Simulation summary

## zinc-blende gallium(III) antimonide [F-43m]
r2SCAN results
incompressibility: 55 GPa
experimental value: bulk modulus 57.92 GPa

## ZnSiO3 [C2/m]
MACE-MPA-0+D3(BJ) (machine-learned potential) results
incompressibility: 87 GPa
experimental value: ZnSiO3 (ilmenite): bulk modulus 216 GPa (K' assumed 4, static compression XRD)

## Cs2PbGeBr6 [I4/m]
PET-OMAD-S (machine-learned potential) results
incompressibility: 22 GPa

## Cd4Mg3HgS4Se4 [P3m1]
PET-OMat-S (machine-learned potential) results
incompressibility: 49 GPa